As measured, Sc (P63/mmc) at ambient pressure has a band gap of 0 eV (a metal, no gap). hcp Sc (pressurized to 6 GPa) was studied in GGA-PBE, where its calculated band gap equals 0.00 eV.
Sr3HfMn2O9 [P4mm] (-0.75% biaxial strain in the (001) plane) was studied in HSE, where its calculated band gap equals 0.00 eV.
Within r2SCAN+rVV10, Ag2Sb [P4/nmm] is found to have a calculated band gap of 0.00 eV.
Within GGA-PBE, HfMgO12Sc6 [C2] (-1.5% biaxial strain parallel to (001)) is found to have a calculated band gap of 3.85 eV.